We ran HSE06 on S on Cl's site in AcCl3 (P63/m) (remark: further charges may be stable) and found that its trap level E_t − E_v (3+/+) is 1.01 eV, its trap depth E_c − E_t (3+/+) is 5.36 eV, its trap level E_t − E_v (+/0) is 1.96 eV, its trap depth E_c − E_t (+/0) is 4.41 eV, its trap level E_t − E_v (0/-) is 2.52 eV and its trap depth E_c − E_t (0/-) is 3.85 eV.

We ran r²SCAN on a self-trapped hole in Ba10Bi7Sb3O30 (P-1) (remark: no self-trapped carrier was found) and found that its self-trapping energy is 0.00 eV.

When Ba2LaInTe5 (010) (Cmc2_1) (outermost layer Te, subsurface Te) is calculated with r2SCAN+rVV10, the energy of filled surface states above the top of the valence band is 0.62 eV and the mean tensile surface stress (τ_11 + τ_22)/2 is 0.2 N/m.

When SrCu2S2 (100) (Pnma) (outermost layer a half layer of Sr, subsurface S, from the bulk band edges) is calculated with r²SCAN, the EA is 2.17 eV.

When the point defect V_Se in orthorhombic silicon(IV) selenide (Ibam) (under the most favorable growth conditions for the defect) is calculated with r2SCAN+rVV10 with HSE06 band edges, the E_form at the VBM (q = 0) is 1.37 eV, the E_form at the VBM (q = -1) is 4.01 eV and the E_form at the VBM (q = -2) is 7.22 eV.

When In vacancy in monoclinic InSe (C2/m) is calculated with r2SCAN+rVV10 with HSE06 band edges (remark: further charges may be stable), the zero-phonon line energy E_ZPL for capture of an electron by the defect with charge -1 is 0.95 eV, the reorganisation energy λ for electron capture by a centre of charge -1 is 0.62 eV, the mean phonon energy ħω for electron capture at q = -1 is 15 meV, the lower limit of the Huang-Rhys parameter for electron capture at q = -1 is 41.3 and the classical activation energy for non-radiative electron capture by a centre of charge -1 is 0.04 eV.

When the N_O–Si_Ga complex in β-gallia (C2/m) is calculated with HSE06 (remark: the host may rearrange around N_O–Si_Ga(+6); N_O–Si_Ga(+6) may not be converged; N_O–Si_Ga(+5) is lower with its parts further apart; N_O–Si_Ga(+5) has rearranged away from the named sites; the host may rearrange around N_O–Si_Ga(+5); N_O–Si_Ga(+5) may not be converged), the trap level E_t − E_v (6+/5+) is 0.50 eV and the trap depth E_c − E_t (6+/5+) is 3.68 eV.

When NaPr2OsO6 (010) (P2_1/c) (outermost layer O, subsurface O) is calculated with r²SCAN, the surface formation energy is 1.40 J m-2.

We ran r²SCAN on the point defect V_N[0] in In2AlN3 (Cmc2_1) (8b lattice site, (x, y, z) = (0.15, 0.18, 0.6), N-rich chemical potential limit) and found that its E_f is 1.95 eV.

We ran HSE06 on a learned potential's paths on tellurium vacancy diffusion in B3 magnesium telluride (ion charge: -2, path: the easiest) and found that its migration barrier is 1.30 eV.

We ran PBE0 on C on O's site next to Sr on Hf's site in monoclinic HfO2 (P21/c) and found that its trap level E_t − E_v (-/2-) is 4.04 eV, its trap level E_t − E_v (2-/3-) is 4.36 eV and its trap level E_t − E_v (3-/4-) is 4.62 eV.

When alpha-bismuth trioxide (11-1) (P2_1/c) (outermost layer O, subsurface Bi, Bi, O and BiO2, from the bulk band edges) is calculated with r²SCAN, the EA is 2.44 eV.

When the point defect V_Ba in barium zinc oxide (P3_121) (under the most favorable growth conditions for the defect) is calculated with r2SCAN with HSE06 band edges (remark: further charges may be stable), the E_form at the VBM (q = -1) is 4.36 eV and the E_form at the VBM (q = -2) is 5.36 eV.

When Rb2Cu(H2P2O7)2·2H2O (100) (P-1) (outermost layer H (out of HO), subsurface O (out of HO) and Rb, from the bulk band edges) is calculated with HSE06, the EA is 2.65 eV.

When Y3InO (110) (Pm-3m) (outermost layer a half layer of Y, subsurface YInO) is calculated with r²SCAN, the mean tensile surface stress (τ_11 + τ_22)/2 is 0.7 N/m.

When the point defect O_i in wolframite-type indium orthovanadate is calculated with r2SCAN with HSE06 band edges, the zero-phonon line energy E_ZPL for capture of an electron by the defect with charge +1 is 1.92 eV, the reorganisation energy λ for electron capture by a centre of charge +1 is 0.92 eV, the mean phonon energy ħω for electron capture at q = +1 is 62 meV, the lower limit of the Huang-Rhys parameter for electron capture at q = +1 is 14.9, the classical activation energy for non-radiative electron capture by a centre of charge +1 is 0.27 eV and the luminescence peak if a centre of charge +1 captures an electron radiatively is 1.00 eV.